Computed values

## Ag3ICl2Br6 in C2/m
HISS+SOC results
remark: doubtful: it includes the strain energy of another functional's geometry
mixing energy relative to AgIBr2 and AgClBr2 in the C2/m structure: 2.467 meV atom⁻¹